| crystal | space group | system | functional | remark | formation enthalpy [eV atom⁻¹] |
|---|---|---|---|---|---|
| VRh3 | P63/mmc, #194 | - | SevenNet-l3i5 (machine-learned potential) | - | -0.36 |
| FeAl6Ge2 | P-62m, #189 | - | r²SCAN | - | -0.03 |
| CrV2MoN4 | P3m1 | P3m1 order with 4% unlike pairs | TPSS | doubtful: it includes the strain energy of another functional's geometry | -0.83 |
| FeGa2Al6 | P-62m, #189 | - | r²SCAN | - | -0.05 |